First-principles data

crystal; symmetry; system; theory; remark; result
α-quartz SiO2(0001) with a surface F density of 9.7 nm⁻²; -; "etch step (*O)SiF3 + HF(g) + NH3(g) → *OH + NH3(g) + SiF4(g) (HF breaking the last Si-O back bond, with NH3 as the proton's relay; once the site has reacted with 1 HF), lateral cell size: 1.44 nm²"; HSE06-D3(BJ)//r2SCAN+rVV10 with a CCSD(T) cluster correction; "r2SCAN+rVV10 missed its lab check on barriers; a barrierless path may exist"; "energy barrier measured from an intermediate state 0.81 eV; E_TS (relative to separated reactants) -0.04 eV; E(TS) − E(adsorbed products) 1.06 eV; overall energy barrier (largest increase from any state to a subsequent one, including desorption) 1.01 eV"
polar orthorhombic hafnia; Pca2_1; Lu-for-Hf substitution (LuHf), charge 0, spin 1/2, about C1 symmetry, nucleus: Hf with 7 O at 2.03 to 2.24 Å, 2.24 Å from the atom with the most spin; HSE06; "a lower, rearranged state exists; the defect's images may have set the spin's place; the electron may be partly the host's own; the isotropic part lacks core polarization"; "hafnium-177 hyperfine interaction tensor eigenvalue closest to zero -7.16 MHz; ¹⁷⁷Hf HFC principal value A_ii (second largest in magnitude) -8.12 MHz; ¹⁷⁷Hf A-tensor eigenvalue of largest magnitude -8.53 MHz"
a single Ni adatom at a B step (with a triangular microfacet) of Rh(111); -; -; PBEsol; the same calculation in r2SCAN+rVV10 missed its lab check on barriers; "upper-terrace diffusion barrier (hopping) 0.174 eV; E_d for hopping along the lower side of the step edge 0.554 eV; hopping barrier for interlayer transport down the step, measured from the upper-edge site 0.585 eV; excess energy of the hop-down transition state over the terrace-hop transition state 0.443 eV; energy barrier for an adatom at the upper step edge to descend by exchange with a step-edge atom 0.508 eV; step-edge (Ehrlich–Schwoebel) barrier for interlayer exchange, descent saddle minus terrace saddle 0.366 eV"
α-Al2O3; R-3c; interstitial Co, charge -1; r²SCAN; -; "Bader charge of one O atom 1.8 Å from the defect center -1.58 e; Bader charge of one O atom 1.9 Å from the defect center -1.57 e; Bader charge of one Al atom 2.1 Å from the defect center 2.38 e; Bader charge of one O atom 2.2 Å from the defect center -1.67 e; Bader charge of one Al atom 2.2 Å from the defect center 2.48 e; avg. Bader charge (2 Al sites, 2.3 Å from defect center) 2.47 e"
boron nitride; F-43m; N recoil, PKA bonded to 4 B, 184-atom supercell, 0 K, recoil along [-0.08 -1 -0.75], 33° from the direction to a bonded neighbor, impact parameter 0.4 Å relative to the N atom 2.5 Å ahead; r2SCAN molecular dynamics; -; "peak kinetic energy of any non-PKA atom (11.9 eV recoil) 2.1 eV; peak kinetic energy of any non-PKA atom (17.2 eV recoil) 3.0 eV; peak kinetic energy of any non-PKA atom (20.6 eV recoil) 3.6 eV; peak kinetic energy of any non-PKA atom (24.8 eV recoil) 4.3 eV; peak kinetic energy of any non-PKA atom (29.7 eV recoil) 5.0 eV; peak kinetic energy of any non-PKA atom (32.6 eV recoil) 5.3 eV"
amorphous In-Ga-Zn-O (In:Ga:Zn = 2:1:3); -; mean spectrum of 8 random O atoms, defect-free, melt-quenched sample 1, broadened by 1 eV, energy scale aligned to the experimental peak of ZnO; r2SCAN with a full core hole; "not checked against measurements; a learned potential made the glass"; "O K-edge absorption cross section at the 1st of 2 peaks 0.99 Mb; absolute height of the 2nd of 2 peaks in the oxygen K-edge absorption spectrum 0.72 Mb"
hydroxylated m-ZrO2(-111) slab with 4.5 bridge-bonded OH per nm² of surface; -; "C atom (bonded to 3 H and C; one of 2 alike) of intact adsorbed Hf(MeCp)2Me(OMe), at a coverage of 0.75/nm²"; HSE06 ΔSCF on r2SCAN+rVV10 geometries; not checked against measurements; core-level C 1s binding-energy shift (relative to C bonded to 3 H and C in gaseous Hf(MeCp)2Me(OMe)) -0.70 eV
V_O defect in the interface region of a-HfO2 on a-SiO2; -; in the amorphous HfO2, 2.0 Å away from interface 1; HSE06; "one site in one model; the glass itself may hold the carrier; this method missed its lab check"; "E(0/-1) − E_V, with E_V of amorphous HfO2 4.68 eV; E(-1/-2) − E_V, with E_V of amorphous HfO2 4.80 eV"